Simulation summary

Task: estimate the r²SCAN+rVV10 result for CH2F2 adsorbed on Si0.5Ge0.5(100)-(2×1), with one H on each dimer atom (coverage 0.82 per nm², intact) (remark: one random arrangement of the alloy).
Answer: shortest nonbonded F···Ge distance between adsorbate F and surface Ge 3.26 angstrom, largest change in carbon-fluorine bond length on adsorption 0.007 angstrom and largest change in carbon-hydrogen bond length on adsorption 0.000 angstrom